Ca3BiI3 [Pm-3m] | r2SCAN+rVV10 | density: 4.57 g/cm³ | energy above competing phases: 10 meV/atom | cohesive energy: 3.52 eV/atom
Tl2Nb2O7 [Fd-3m] | r2SCAN+rVV10 | density: 7.89 g/cm³ | energy above competing phases: 50 meV/atom | cohesive energy: 5.64 eV/atom | states at Fermi level: 0.04 per eV per atom